According to r2SCAN on HSE06 geometries, an O-on-N antisite defect in Si₂N₂O (Cmc2₁) (charge -2, spin 1/2, about C1 symmetry, nucleus: Si with 2 O at 1.66 to 1.78 Å and 2 N at 1.80 to 1.82 Å, with the most spin) (remark: this charge is never the stable one) has a net spin within the atom's Voronoi cell of 0.278 electrons.
According to r²SCAN, an O atom (neighbours Ga at 1.84 Å (which has 4 O), Zn at 1.90 Å (3 O), Zn at 1.93 Å (4 O); 2.49 Å from the defect) at an O vacancy holding one H (charge +1; as H on metal; the missing O was bonded to 1 Ga and 3 Zn; nearest metals Zn at 1.5 Å, Zn at 2.1 Å, Zn at 2.1 Å, Ga at 2.4 Å and Zn at 3.4 Å) in amorphous Ga-Zn oxide (Ga:Zn = 1:5) (remark: such values missed their lab check; a learned potential made the glass) has a C_Q(¹⁷O) of 4.48 MHz and an electric field gradient asymmetry parameter of 0.22.
According to PBE0-D3(BJ)//ωB97X-D3(BJ), the gas-phase dissociative ionization e⁻ + Et2S2 → CH3CH2SSCH2CH2⁺ (rearranged) + H + 2 e⁻ (parent molecule: diethyl disulfide) (remark: not checked against measurements) has a thermodynamic threshold energy at 0 K of 10.35 eV.
At the r²SCAN level, a V_O–N complex (2 N in place of 2 O next to the vacancy) near the a-SiO₂/a-InGaZnO₄ interface in model 2 (z = 0.5 Å into amorphous InGaZnO₄, with z = 0 at interface 2) (remark: one site in one model; the glass itself may hold the carrier; the defect moves or rebonds away from this site; includes a wider rearrangement of the stack; an unsure charge correction; the same calculation in HSE06 missed its lab check) shows a trap energy ET − EV for the +4/+2 transition, with respect to the a-InGaZnO₄ valence band of 0.78 eV and a trap energy ET − EV for the +2/0 transition, with respect to the a-InGaZnO₄ valence band of 0.88 eV.
At the PBE0-D3(BJ) level, the gas-phase reaction GaI → Ga + I (remark: not checked against measurements; spin-orbit coupling is treated only roughly) shows a BDE at 298 K of 332.7 kJ mol⁻¹ and a ΔS of reaction at T = 298 K and p = 1 bar of 90 J/(mol K).
According to HSE06, interstitial Cr in 3C-SiC (F-43m) (remark: a lower state may be missing; a further charge may be stable; this method missed its lab check) has a lowest stable net charge of 0.00 e.
According to r²SCAN, an O atom (bonded to 2 In and 2 Zn; 3.74 Å from the defect) at an O vacancy (charge 0; the missing O was bonded to 3 In and 1 Zn; nearest metals In at 2.0 Å, In at 2.4 Å, Zn at 2.6 Å, In at 2.8 Å and Zn at 3.4 Å) in a-InZnO (In:Zn = 1:1) (remark: not checked against measurements; a learned potential made the glass; with the core hole its sign may differ) has an initial-state chemical shift of the O 1s binding energy from its mean in the defect-free film of 0.34 eV and an O 1s BE shift (initial state only, same atom, defective minus pristine) of 0.10 eV.
At the ωB97M-V//ωB97X-D3(BJ) level, gaseous WSCl (name: chlorosulfidotungsten) (remark: a ground state's spin is unsure) shows an energy of the optimised anion relative to the vertically formed anion of -0.15 eV.
At the B2GP-PLYP-D3(BJ)//ωB97X-D3(BJ) level, vapor-phase HCOOH splitting into neutral HCO and OH fragments (parent molecule: formic acid) (remark: not checked against measurements) shows a BDE(0 K) of 4.56 eV.
At the CCSD(T)//ωB97X-D3(BJ) level, the gas-phase dissociative electron attachment e⁻ + ReO(NH2) → ReO + NH2⁻ (remark: not checked against measurements; some of this molecule's thresholds have a large triples correction; a ground state's spin is unsure; lacks the spin-orbit correction) shows a thermodynamic threshold energy at 0 K of 3.39 eV.
At the GGA-PBEsol level, charge-compensated Y-doped tetragonal ZrO₂ (P42/nmc) with Y on 6.25% of cation sites and vacancies on 1.56% of O sites (coherent with the (111) plane of the polar phase at +3% biaxial strain, in its own most stable orientation, one SQS supercell (Zr₃₀Y₂O₆₃)) (remark: not checked against measurements; the tetragonal cell is distorted, and is tetragonal only on average) shows a shortest pseudocubic lattice parameter of 5.138 Å, a median of the three pseudocubic lattice parameters of 5.144 Å and a max(apc, bpc, cpc) of 5.252 Å.
At the rev-vdW-DF2 level, the bond scission of adsorbed WOF₃ that gives WF₃* and O* on tungsten (110) (remark: this method missed its lab check; the barrier may be too low, as DFT didn't follow the whole path) shows an intrinsic activation energy of the surface step, from the adsorbed reactant of 0.67 eV.
According to r2SCAN with HSE06 band edges, substitutional Pb in alpha-Ge (remark: this method missed its lab check) has a sole stable charge state of 0.00 e.
At the r²SCAN level, an O atom (bonded to 2 In and 2 Zn; 2.87 Å from the defect) at interstitial H (charge -1; as H on metal; nearest metals Zn at 1.6 Å, Zn at 1.8 Å, Zn at 2.3 Å, Zn at 3.1 Å and In at 3.3 Å) in a-InZnO (In:Zn = 1:2) (remark: such values missed their lab check; a learned potential made the glass; usually not the lowest form at this charge; includes a lasting rearrangement of the glass) shows a C_Q(¹⁷O) of 3.90 MHz and an electric field gradient asymmetry parameter of 0.35.
According to r2SCAN+rVV10, the etch step *Ir + *Br → IrBr(g) (the Ir is an adatom, and takes Br from the terrace) on Ir(111) with 1.0 Br/nm² on the terrace (1.02 nm^2 surface supercell) has a Bader charge of the reacting Br atom in the activated complex of -0.30 e.
At the HSE06 level, a Ba substitutional on Ga in CuAu-ordered GaAlAs₂ (P4̄m2) (ordered alloy) (remark: not checked against measurements) shows a (0/−) thermodynamic transition level above the valence band edge of 0.66 eV and a (0/−) thermodynamic transition level below the conduction band edge of 1.18 eV.
At the RPBE//rev-vdW-DF2 level, MoF adsorbed on Mo(110) precovered with 10.7 C per nm² (1.12 nm² cell) (remark: the same calculation in rev-vdW-DF2 missed its lab check on clean surfaces; the surface itself rearranges; the layer rearranges into a lower form than its reference; the layer has a lower arrangement that the search missed; may include a further rebuilding of the surface) shows a formation energy referenced to solid Mo and gas-phase HF and H₂ of -1.87 eV and a change in adsorbate binding energy from the clean surface (positive = weakened, negative = strengthened) of -1.53 eV.
According to RPBE//r2SCAN+rVV10, the etch reaction ZrF4(s) + 3 Hhfac(g) → ZrF(hfac)3(g) + 3 HF(g) of bulk solid ZrF₄ (C2/c) (remark: only r2SCAN+rVV10 has a lab check's verdict) has an overall reaction energy per removed atom of 1.27 eV.
According to CCSD(T)//ωB97X-D3(BJ), the gas-phase dissociative ionization e⁻ + AlH2(OEt) → AlH(OEt) + H⁺ + 2 e⁻ (remark: not checked against measurements) has a thermodynamic threshold energy at 0 K of 17.21 eV.
At the ωB97M-V/SMD//B3LYP-D4 with 12 explicit outer waters level, aqueous-phase dissociation according to [Cu(C₃H₄N₂)(H₂O)₃]⁺ ⇄ H⁺ + [Cu(C₃H₄N₂)(OH)] + 2 H₂O (ligand, in any protonation state: pyrazole) (remark: this method missed its lab check; the method's mean absolute error on like measurements is 1.6 log units) shows an acidity constant pK_a at 25 °C of 10.2 and a ΔG°_rxn(25 °C) of 58.0 kJ mol⁻¹.
At the r2SCAN+rVV10 level, InCl₃ adsorbate on a clean TiSi₂(001) substrate (C54 phase) (molecular adsorption, coverage 0.64 nm⁻²) (remark: partly dissociated, with a bond stretched by over 18%; the thin slab distorts; the surface is metastable, as it has a lower form; at best metastable, as a reacted form is lower in r2SCAN+rVV10) shows a shortest adsorbate–surface In–Ti distance of 3.30 Å, a shortest adsorbate–surface In–Si distance of 2.72 Å, a shortest adsorbate–surface Cl–Ti distance of 2.34 Å and a largest change in In–Cl bond distance upon adsorption of 0.596 Å.
At the GGA-PBEsol level, antipolar o-ZrO₂ (Pbca) with 3.12% Sr cation substitution compensated by 1.56% vacancies on the O sublattice (coherent with the (001) plane of the polar phase at 0% biaxial strain, in its own most stable orientation, one SQS supercell (Zr₃₁SrO₆₃)) (remark: not checked against measurements) shows a film energy relative to the polar orthorhombic phase (Pca2_1) film of -9.5 meV per formula unit.
According to r2SCAN-D4//ωB97X-D3(BJ), the dipolar dissociation (DD) channel e⁻ + IrOBr₂ → O⁻ + [IrBr₂]⁺ + e⁻ (gas phase) (remark: not checked against measurements; a ground state's spin is unsure) has a thermodynamic threshold energy at 0 K of 12.58 eV.
According to ωB97M-V//ωB97X-D3(BJ), gaseous Ir(Me-amd) (name: (N,N'-dimethylacetamidinato)iridium) has a 2S+1 (ground state) of 1.